1. In-Ga-Zn oxide (amorphous, 2:1:1 metal atomic ratio), O atom (bonded to 1 In, 1 Ga and 1 Zn; 2.89 Å from the defect) at an O vacancy (charge 0; the missing O was bonded to 1 In, 1 Ga and 1 Zn; nearest metals Ga at 1.4 Å, In at 1.8 Å, Zn at 2.0 Å, In at 3.6 Å and In at 3.8 Å): DFT-r2SCAN (remark: not checked against measurements; a learned potential made the glass; with the core hole its sign may differ) initial-state ΔBE(O 1s) vs. the O mean in the defect-free film -0.17 eV, O 1s binding energy shift in the initial-state approximation, relative to the same atom without the defect -0.11 eV
2. a-InGaZnO4 at a low density of 5.53 g/cm³, O atom (bonded to 2 In and 2 Zn; 2.96 Å from the defect) at interstitial H (charge -1; as a hydroxyl; nearest metals Ga at 2.6 Å, Ga at 2.7 Å, Zn at 2.8 Å, In at 2.9 Å and In at 3.0 Å): DFT-r2SCAN (remark: not checked against measurements; a learned potential made the glass; metals trap two of the electrons, and in HSE06 such forms are almost never as stable as charge +1; includes a lasting rearrangement of the glass; without the cell's charged background, about 0.2 eV higher per unit of positive charge; with the core hole its sign may differ) initial-state ΔBE(O 1s) vs. the O mean in the defect-free film 0.03 eV, O 1s binding energy shift in the initial-state approximation, relative to the same atom without the defect -0.05 eV
3. In-Ga-Zn oxide (amorphous, 1:3:6 metal atomic ratio), O atom (bonded to 2 In and 1 Zn; to 1 In, 1 Ga and 1 Zn without the defect; 2.67 Å from the defect) at an O vacancy holding two H (charge 0; as two H on metals; the missing O was bonded to 1 Ga and 3 Zn; nearest metals Zn at 2.0 Å, Zn at 2.1 Å, Ga at 2.6 Å, Zn at 2.8 Å and Zn at 3.3 Å): DFT-r2SCAN (remark: not checked against measurements; a learned potential made the glass; with the core hole its sign may differ) initial-state ΔBE(O 1s) vs. the O mean in the defect-free film -0.46 eV, O 1s binding energy shift in the initial-state approximation, relative to the same atom without the defect -0.68 eV
4. In-Ga-Zn oxide (amorphous, 3:1:2 metal atomic ratio), O atom (bonded to 1 In, 1 Ga and 1 Zn; 2.75 Å from the defect) at an O vacancy holding one H (charge +1; as H on metal; the missing O was bonded to 2 In and 1 Ga; nearest metals Ga at 1.8 Å, In at 2.2 Å, In at 2.4 Å, Ga at 3.4 Å and Zn at 3.5 Å): DFT-r2SCAN (remark: not checked against measurements; a learned potential made the glass; without the cell's charged background, about 0.2 eV higher per unit of positive charge; with the core hole its sign may differ) initial-state ΔBE(O 1s) vs. the O mean in the defect-free film 0.33 eV, O 1s binding energy shift in the initial-state approximation, relative to the same atom without the defect 0.10 eV
5. In-Ga-Zn oxide (amorphous, 5:1:6 metal atomic ratio), O atom (of a hydroxyl; neighbours Zn at 2.12 Å (which has 4 O), Zn at 2.18 Å (4 O), In at 2.22 Å (5 O); H at 0.972 Å; 0.97 Å from the defect) at interstitial H (charge +1; as a hydroxyl; nearest metals Zn at 2.5 Å, Zn at 2.6 Å, In at 2.7 Å, In at 3.0 Å and Zn at 3.3 Å): DFT-r2SCAN (remark: not checked against measurements; a learned potential made the glass; without the cell's charged background, about 0.2 eV higher per unit of positive charge; with the core hole its sign may differ) initial-state ΔBE(O 1s) vs. the O mean in the defect-free film 1.24 eV, O 1s binding energy shift in the initial-state approximation, relative to the same atom without the defect 1.27 eV
6. In-Ga-Zn oxide (amorphous, 4:1:1 metal atomic ratio), O atom (neighbours Ga at 1.88 Å (which has 5 O), In at 2.03 Å (5 O), In at 2.15 Å (6 O); 2.77 Å from the defect) at interstitial H (charge -1; as H on metal; nearest metals Zn at 1.8 Å, In at 1.8 Å, In at 2.8 Å, Ga at 2.9 Å and In at 3.0 Å): DFT-r2SCAN (remark: not checked against measurements; a learned potential made the glass; usually not the lowest form at this charge; without the cell's charged background, about 0.2 eV higher per unit of positive charge; with the core hole its sign may differ) initial-state ΔBE(O 1s) vs. the O mean in the defect-free film -0.23 eV, O 1s binding energy shift in the initial-state approximation, relative to the same atom without the defect -0.51 eV
7. amorphous indium-gallium oxide (3:1 In:Ga), O atom (neighbours Ga at 1.88 Å (which has 4 O), Ga at 1.94 Å (5 O), In at 2.12 Å (5 O); 2.93 Å from the defect) at an O vacancy (charge 0; the missing O was bonded to 3 In and 1 Ga; nearest metals Ga at 1.6 Å, In at 1.9 Å, In at 2.4 Å, In at 2.5 Å and In at 3.7 Å): DFT-r2SCAN (remark: not checked against measurements; a learned potential made the glass; with the core hole its sign may differ) initial-state ΔBE(O 1s) vs. the O mean in the defect-free film 0.19 eV, O 1s binding energy shift in the initial-state approximation, relative to the same atom without the defect 0.32 eV
8. amorphous Ga2O3, O atom (bonded to 3 Ga; 3.73 Å from the defect) at an O vacancy (charge +2; the missing O was bonded to 3 Ga; nearest metals Ga at 1.9 Å, Ga at 2.1 Å, Ga at 2.3 Å, Ga at 3.0 Å and Ga at 3.1 Å): DFT-r2SCAN (remark: not checked against measurements; a learned potential made the glass; includes a lasting rearrangement of the glass; without the cell's charged background, about 0.2 eV higher per unit of positive charge; with the core hole its sign may differ) initial-state ΔBE(O 1s) vs. the O mean in the defect-free film -0.10 eV, O 1s binding energy shift in the initial-state approximation, relative to the same atom without the defect -0.17 eV
9. In-Ga-Zn oxide (amorphous, 2:1:3 metal atomic ratio), O atom (bonded to 2 In, 1 Ga and 1 Zn; 3.25 Å from the defect) at an O vacancy (charge +2; the missing O was bonded to 2 In, 1 Ga and 1 Zn; nearest metals In at 2.2 Å, Ga at 2.3 Å, In at 2.3 Å, Zn at 2.9 Å and Zn at 3.4 Å): DFT-r2SCAN (remark: not checked against measurements; a learned potential made the glass; includes a lasting rearrangement of the glass; without the cell's charged background, about 0.2 eV higher per unit of positive charge; with the core hole its sign may differ) initial-state ΔBE(O 1s) vs. the O mean in the defect-free film -0.02 eV, O 1s binding energy shift in the initial-state approximation, relative to the same atom without the defect 0.01 eV
10. In-Ga-Zn oxide (amorphous, 3:2:1 metal atomic ratio), O atom (bonded to 2 In and 1 Ga; 2.91 Å from the defect) at an O vacancy holding one H (charge +1; as H on metal; the missing O was bonded to 2 In, 1 Ga and 1 Zn; nearest metals Ga at 1.9 Å, Zn at 2.5 Å, In at 2.7 Å, In at 3.1 Å and In at 3.6 Å): DFT-r2SCAN (remark: not checked against measurements; a learned potential made the glass; without the cell's charged background, about 0.2 eV higher per unit of positive charge; with the core hole its sign may differ) initial-state ΔBE(O 1s) vs. the O mean in the defect-free film 0.33 eV, O 1s binding energy shift in the initial-state approximation, relative to the same atom without the defect -0.02 eV
11. In-Ga-Zn oxide (amorphous, 4:2:3 metal atomic ratio), O atom (bonded to 2 In and 1 Ga; 2.64 Å from the defect) at interstitial H (charge -1; as a hydroxyl; nearest metals In at 2.6 Å, In at 2.7 Å, In at 3.0 Å, Zn at 3.0 Å and In at 3.2 Å): DFT-r2SCAN (remark: not checked against measurements; a learned potential made the glass; metals trap two of the electrons, and in HSE06 such forms are almost never as stable as charge +1; without the cell's charged background, about 0.2 eV higher per unit of positive charge; with the core hole its sign may differ) initial-state ΔBE(O 1s) vs. the O mean in the defect-free film -0.26 eV, O 1s binding energy shift in the initial-state approximation, relative to the same atom without the defect 0.10 eV
12. amorphous gallium-zinc oxide (1:5 Ga:Zn), O atom (bonded to 3 Zn; 3.96 Å from the defect) at interstitial H (charge -1; as H on metal; nearest metals Ga at 1.6 Å, Zn at 2.0 Å, Zn at 2.8 Å, Zn at 2.9 Å and Zn at 3.1 Å): DFT-r2SCAN (remark: not checked against measurements; a learned potential made the glass; usually not the lowest form at this charge; includes a lasting rearrangement of the glass; without the cell's charged background, about 0.2 eV higher per unit of positive charge; with the core hole its sign may differ) initial-state ΔBE(O 1s) vs. the O mean in the defect-free film -1.03 eV, O 1s binding energy shift in the initial-state approximation, relative to the same atom without the defect 0.03 eV